4H-SiC in P63mc, S on Si's site, 4H polytype, charge -1, Cs symmetry, atom: the defect's S, with 3 C as neighbours by DFT-r2SCAN -> Einstein frequency along the stiffest axis (all other atoms fixed) 368 1/cm, single-atom vibrational frequency along the axis of intermediate stiffness with all other atoms frozen 351 1/cm, single-atom vibrational frequency in the softest direction with all other atoms frozen 315 1/cm, Einstein frequency along the stiffest axis (all other atoms fixed, 96-site supercell, single k-point) 347 1/cm
HfZrO4 in Pc, N on O's site, on the O site with 1 Hf + 2 Zr neighbours at a mean 2.11 Å, net spin 0 μB at charge +3 and 1 μB at charge +2, in a metastable form at charge +2 by DFT-r2SCAN (remark: it has rearranged away from the named sites; the host also self-traps holes; such energies were too low in their lab check) -> vertical optical transition energy for hole ionization at q = +3 4.22 eV
LiF(100) facet, ligand transfer F* + Hacac → acac* + HF, which hands acac to a top Li atom (originally bonded to 5 F), 1.18 nm² supercell by HSE06-D3(BJ)//r2SCAN+rVV10 (remark: r2SCAN+rVV10 missed its lab check on barriers; a higher saddle may lie on the way; a lower path may exist; the barrier may be largely the molecule's release from another site; the saddle may be that of another motion) -> E(TS) − E(adsorbed state) 2.13 eV, apparent activation barrier relative to the separated reactants 1.34 eV
clean (100)-oriented MgO surface, F atom (in F5W; bonded to W; one of 2 alike) of the adsorbed product of the step WF6 → WF5* + F*, adsorbed at a surface density of 0.71 × 10¹⁴ per cm² by r2SCAN+rVV10 (remark: the product may have lower forms) -> d(F–W) 1.87 Å, height relative to the topmost heavy atom of the surface before adsorption 4.0 Å